formula & symmetry & theory & volume per atom [A^3/atom] \\
\hline
K$_2$NaVOF$_5$ & I4mm & r2SCAN+U & 14.1 \\